DFT results

## reaction NiF* → Ni* + F* on Ni-terminated δ-Ni2Si(100) (axes b < a < c)
RPBE//rev-vdW-DF2 results
remark: this method puts whole depositions too far uphill
reaction energy with each species adsorbed separately: -0.62 eV

## dissociative attachment process e + SiH₂FI → F⁻ + SiH₂I in the gas phase
CCSD(T)//ωB97X-D3(BJ) results
remark: not checked against measurements
Eth (thermochemical, 0 K): 3.08 eV

## single Al atom on unsupported pristine single-layer graphene at 2% equibiaxial tensile strain
RPBE on r²SCAN+rVV10 geometries results
remark: not checked against measurements
barrier to cross the sheet from its landing position: 8.32 eV

## gas-phase dissociative electron attachment e⁻ + Ga(OEt)3 → Ga(OEt)2⁻ + OEt
r²SCAN-D4//ωB97X-D3(BJ) results
remark: not checked against measurements; a structure keeps a stray imaginary mode
Eth (thermochemical, 0 K): 1.31 eV